- SrAg<sub>2</sub>Se<sub>2</sub> (P-3m1, No. 164): N12 minimum optical phonon frequency ω<sub>min</sub> at the Γ point (imaginary modes negative) 52.59 cm^-1
- MAX-phase Nb<sub>2</sub>GaC, (0001)-plane biaxial strain: +0.75%: DFT (PBEsol) minimum optical phonon frequency ω<sub>min</sub> at the Γ point (imaginary modes negative) 83.38 cm^-1
- HfSn<sub>4</sub>Se<sub>9</sub>Te (P3m1, No. 156), fixed HfPt<sub>4</sub>Se<sub>9</sub>Te cell: r2SCAN+rVV10 minimum optical phonon frequency ω<sub>min</sub> at the Γ point (imaginary modes negative) 22.95 cm^-1
- Ra<sub>2</sub>LaMoO<sub>6</sub> (Fm-3m, No. 225), -1.5% equibiaxial strain in (001), other strain components zero: r2SCAN meta-GGA minimum optical phonon frequency ω<sub>min</sub> at the Γ point (imaginary modes negative) -54.30 cm^-1
- HgZn<sub>4</sub>Te<sub>5</sub> (P3m1, No. 156): r2SCAN meta-GGA minimum optical phonon frequency ω<sub>min</sub> at the Γ point (imaginary modes negative) 14.58 cm^-1
- InCu5Sn2 (Amm2): DFT (PBEsol) minimum optical phonon frequency ω<sub>min</sub> at the Γ point (imaginary modes negative) 56.03 cm^-1
- PtAs<sub>2</sub> (Pa-3, No. 205): r2SCAN meta-GGA minimum optical phonon frequency ω<sub>min</sub> at the Γ point (imaginary modes negative) 106.6 cm^-1, mean phonon thermal conductivity κ<sub>ph</sub> at a temperature of 300 K 27.00 W m⁻¹ K⁻¹, direction-averaged lattice contribution to the thermal conductivity at room temperature with every element isotopically pure 27.14 W m⁻¹ K⁻¹ [experiment: thermal conductivity = 40 W/(m K) (300 K)]
- Cs<sub>2</sub>SeBr<sub>6</sub> (Fm-3m, No. 225): DFT (PBEsol) minimum optical phonon frequency ω<sub>min</sub> at the Γ point (imaginary modes negative) 38.12 cm^-1
- BaAgCuZn (R3m): DFT (PBEsol) minimum optical phonon frequency ω<sub>min</sub> at the Γ point (imaginary modes negative) 54.80 cm^-1, e-ph resistivity at room temperature (I ∥ ab) 18.24 μΩ-cm, phonon-induced electrical resistivity in the c direction at room temperature 53.11 μΩ-cm, electron-phonon coupling strength λ 0.496, mean free path l<sub>e</sub> of conduction electrons at room temperature 6.327 nm
- Pb<sub>3</sub>SnS<sub>4</sub> (R-3m, No. 166), under 4 GPa: r2SCAN meta-GGA minimum optical phonon frequency ω<sub>min</sub> at the Γ point (imaginary modes negative) 42.05 cm^-1
- BaLa<sub>2</sub>Se<sub>4</sub> (Fd-3m, No. 227): r2SCAN meta-GGA minimum optical phonon frequency ω<sub>min</sub> at the Γ point (imaginary modes negative) 38.37 cm^-1, relative permittivity ε<sub>r</sub> (electronic contribution, averaged over directions) 4.863, orientationally averaged refractive index in the long-wavelength limit 2.205, birefringence (n<sub>e</sub> − n<sub>o</sub>) 0.000
- KTaO<sub>3</sub> (Pm-3m, No. 221), sheared by +5.4% between the [001] and [110] axes: DFT (PBEsol) (remark: doubtful: two programs disagree under PBEsol) minimum optical phonon frequency ω<sub>min</sub> at the Γ point (imaginary modes negative) -40.93 cm^-1
- Ba<sub>2</sub>CoAuN (P4/mmm, No. 123): DFT-LDA minimum optical phonon frequency ω<sub>min</sub> at the Γ point (imaginary modes negative) -38.95 cm^-1
- PS<sub>2</sub> (C2/m, No. 12): HSE06+D3(BJ) minimum optical phonon frequency ω<sub>min</sub> at the Γ point (imaginary modes negative) -220.8 cm^-1
- TaMo<sub>5</sub> (Cmmm, No. 65): r2SCAN meta-GGA minimum optical phonon frequency ω<sub>min</sub> at the Γ point (imaginary modes negative) 130.4 cm^-1
- GeSi<sub>6</sub>C (P3m1, No. 156): DFT (PBEsol) minimum optical phonon frequency ω<sub>min</sub> at the Γ point (imaginary modes negative) 62.16 cm^-1
- Be3Zn3S5Se (P3m1), +2% biaxial strain in the (0001) plane: r2SCAN meta-GGA minimum optical phonon frequency ω<sub>min</sub> at the Γ point (imaginary modes negative) 47.75 cm^-1, relative permittivity ε<sub>r</sub> (electronic contribution, averaged over directions) 5.281, orientationally averaged refractive index in the long-wavelength limit 2.298, birefringence (n<sub>e</sub> − n<sub>o</sub>) 0.004
- BaMgTe<sub>2</sub> (R3m, No. 160): DFT (PBEsol) minimum optical phonon frequency ω<sub>min</sub> at the Γ point (imaginary modes negative) 74.62 cm^-1, mean phonon thermal conductivity κ<sub>ph</sub> at a temperature of 300 K 1.895 W m⁻¹ K⁻¹, κ<sub>L</sub> (⊥ c, 300 K) 1.685 W m⁻¹ K⁻¹, lattice thermal conductivity parallel to c (300 K) 2.315 W m⁻¹ K⁻¹, direction-averaged lattice contribution to the thermal conductivity at room temperature with every element isotopically pure 1.914 W m⁻¹ K⁻¹
- Pb<sub>2</sub>Sn<sub>2</sub>HgTe<sub>5</sub> (Cm, No. 8): r2SCAN meta-GGA minimum optical phonon frequency ω<sub>min</sub> at the Γ point (imaginary modes negative) 13.24 cm^-1
- YCo<sub>2</sub>P<sub>2</sub> (I4/mmm, No. 139), (100)-plane biaxial strain: -0.8%: HSE06 hybrid DFT minimum optical phonon frequency ω<sub>min</sub> at the Γ point (imaginary modes negative) 176.6 cm^-1
- Ba2HfS2Se2 (I4/mmm), +2.4% biaxial strain in the (001) plane: HSE06 hybrid DFT minimum optical phonon frequency ω<sub>min</sub> at the Γ point (imaginary modes negative) 46.06 cm^-1
- B<sub>2</sub>NP (P-4m2, No. 115), (110)-plane biaxial strain: -1.5%: r2SCAN meta-GGA minimum optical phonon frequency ω<sub>min</sub> at the Γ point (imaginary modes negative) 271.0 cm^-1
- Ga4P2AsSb (P3m1), +2% uniaxial strain along [1-100], other dimensions held: SG4 minimum optical phonon frequency ω<sub>min</sub> at the Γ point (imaginary modes negative) 39.09 cm^-1
- SnPt<sub>3</sub>S<sub>8</sub> (C2/m, No. 12), fixed SnPt<sub>3</sub>Se<sub>8</sub> cell: r2SCAN+D3(BJ) minimum optical phonon frequency ω<sub>min</sub> at the Γ point (imaginary modes negative) 16.77 cm^-1